Simulation summary

## RbWO(P2O7) [P2_1/c, no. 14]
r2SCAN+U and HSE06 results
static relative permittivity: 6.8

## Si(CN2)2 [Pn-3m], holes
r2SCAN with spin–orbit coupling results
S at carrier concentration 1e+18 cm⁻³ and T = 900 K: 804 μV K⁻¹
S at carrier concentration 1e+19 cm⁻³ and T = 900 K: 606 μV K⁻¹
S at carrier concentration 1e+20 cm⁻³ and T = 900 K: 407 μV K⁻¹
S at carrier concentration 1e+21 cm⁻³ and T = 900 K: 208 μV K⁻¹